DFT results

Compound, Case, Functional, Remark, Result
gas-phase reaction InCl2(OCH2CF3) → InCl2 + OCH2CF3, -, r2SCAN-D4//PBE0-D3(BJ), not checked against measurements, BDE at 298 K 282.5 kJ/mol
the gas-phase reaction TaHCl4 → TaHCl3 + Cl, -, PBE0-D3(BJ), -, BDE at 298 K 387.8 kJ/mol; molar reaction entropy Δ_rS_m at 298 K and 1 bar 150 J/(mol K)
gas-phase reaction SnH3(iPr) → SnH3 + iPr, -, PBE0-D3(BJ), -, BDE at 298 K 241.8 kJ/mol; molar reaction entropy Δ_rS_m at 298 K and 1 bar 174 J/(mol K)
gas-phase reaction TeMe(NMe2) → TeMe + NMe2, -, r2SCAN-D4//PBE0-D3(BJ), not checked against measurements; spin-orbit coupling is treated only roughly, BDE at 298 K 147.7 kJ/mol
gas-phase reaction GaMe2(StBu) → GaMe2 + StBu, -, r2SCAN-D4//PBE0-D3(BJ), not checked against measurements, BDE at 298 K 341.1 kJ/mol
gas-phase reaction InMe3(C2H4) → InMe3 + C2H4, -, ωB97M(2)//PBE0-D3(BJ), this method missed its lab check; a ligand is only loosely held, BDE at 298 K 26.6 kJ/mol
gas-phase reaction RuBr → Ru + Br, -, r2SCAN-D4//PBE0-D3(BJ), not checked against measurements; spin-orbit coupling is treated only roughly, BDE at 298 K 307.2 kJ/mol
gas-phase reaction Cu(acac)(py) → Cu(acac) + pyridine, "acac: acetylacetonato, py: pyridine", CCSD(T)//PBE0-D3(BJ), -, BDE at 298 K 137.9 kJ/mol
gas-phase reaction Te(NEt2)2 → Te(NEt2) + NEt2, -, PBE0-D3(BJ), not checked against measurements, BDE at 298 K 156.3 kJ/mol; molar reaction entropy Δ_rS_m at 298 K and 1 bar 202 J/(mol K)
gas-phase reaction Fe(acnac)2 → Fe(acnac) + acnac, acnac: 4-methylamino-3-penten-2-onato, ωB97M-V//PBE0-D3(BJ), not checked against measurements; a ground state's spin is unsure, BDE at 298 K 448.0 kJ/mol; reaction Gibbs free energy at 298 K and 1 bar 386 kJ/mol; reaction Gibbs free energy at 500 K and 1 bar 344 kJ/mol; reaction Gibbs free energy at 700 K and 1 bar 302 kJ/mol
gas-phase reaction Ba(MeCp)2 → Ba(MeCp) + MeCp, -, CCSD(T)//PBE0-D3(BJ), not checked against measurements, BDE at 298 K 358.3 kJ/mol
gas-phase reaction SnCl(OH)3 → SnCl(OH)2 + OH, -, ωB97M-V//PBE0-D3(BJ), not checked against measurements, BDE at 298 K 362.1 kJ/mol; reaction Gibbs free energy at 298 K and 1 bar 319 kJ/mol; reaction Gibbs free energy at 500 K and 1 bar 289 kJ/mol; reaction Gibbs free energy at 700 K and 1 bar 260 kJ/mol
the gas-phase reaction In(SiH3)3 → In(SiH3)2 + SiH3, -, PBE0-D3(BJ), not checked against measurements, BDE at 298 K 246.2 kJ/mol; molar reaction entropy Δ_rS_m at 298 K and 1 bar 160 J/(mol K)
the gas-phase reaction ScCp2(NCO) → ScCp2 + NCO, -, ωB97M-V//PBE0-D3(BJ), not checked against measurements, BDE at 298 K 481.6 kJ/mol; reaction Gibbs free energy at 298 K and 1 bar 430 kJ/mol; reaction Gibbs free energy at 500 K and 1 bar 394 kJ/mol; reaction Gibbs free energy at 700 K and 1 bar 359 kJ/mol
gas-phase reaction Pt(dmap)2 → Pt(dmap) + dmap, dmap: 1-dimethylamino-2-propoxo, ωB97M-V//PBE0-D3(BJ), "not checked against measurements; unsure, as CCSD(T) disagrees", BDE at 298 K 516.4 kJ/mol; reaction Gibbs free energy at 298 K and 1 bar 440 kJ/mol; reaction Gibbs free energy at 500 K and 1 bar 387 kJ/mol; reaction Gibbs free energy at 700 K and 1 bar 334 kJ/mol
the gas-phase reaction GaH2Et → GaHEt + H, -, r2SCAN-D4//PBE0-D3(BJ), not checked against measurements, BDE at 298 K 325.6 kJ/mol
gas-phase reaction YCl3(NHMe2) → YCl3 + HNMe2, -, r2SCAN-D4//PBE0-D3(BJ), not checked against measurements, BDE at 298 K 159.3 kJ/mol
gas-phase reaction Sc(allyl)3 → Sc(allyl)2 + allyl, -, PBE0-D3(BJ), not checked against measurements, BDE at 298 K 274.2 kJ/mol; molar reaction entropy Δ_rS_m at 298 K and 1 bar 176 J/(mol K)
gas-phase reaction Cu(dmp) → Cu + dmp, dmp: 3-dimethylaminopropyl, ωB97M(2)//PBE0-D3(BJ), not checked against measurements, BDE at 298 K 266.5 kJ/mol
gas-phase reaction MoCl5(SMe) → MoCl5 + SMe, -, ωB97M-V//PBE0-D3(BJ), "not checked against measurements; unsure, as CCSD(T) disagrees; spin-contaminated; the program warned about an electronic state", BDE at 298 K 50.3 kJ/mol; reaction Gibbs free energy at 298 K and 1 bar 3 kJ/mol; reaction Gibbs free energy at 500 K and 1 bar -29 kJ/mol; reaction Gibbs free energy at 700 K and 1 bar -62 kJ/mol
gas-phase reaction Ga(CH2Ph)Cl2 → GaCl2 + CH2Ph, -, PBE0-D3(BJ), not checked against measurements, BDE at 298 K 247.6 kJ/mol; molar reaction entropy Δ_rS_m at 298 K and 1 bar 175 J/(mol K)
gas-phase reaction SbCl3(NH2Me) → SbCl3 + MeNH2, -, PBE0-D3(BJ), not checked against measurements, BDE at 298 K 54.7 kJ/mol; molar reaction entropy Δ_rS_m at 298 K and 1 bar 143 J/(mol K)
gas-phase reaction BiH2(NEtMe) → BiH2 + NEtMe, -, ωB97M(2)//PBE0-D3(BJ), not checked against measurements, BDE at 298 K 170.8 kJ/mol
gas-phase reaction SiMe3I → SiMe3 + I, -, PBE0-D3(BJ), -, BDE at 298 K 333.5 kJ/mol; molar reaction entropy Δ_rS_m at 298 K and 1 bar 136 J/(mol K)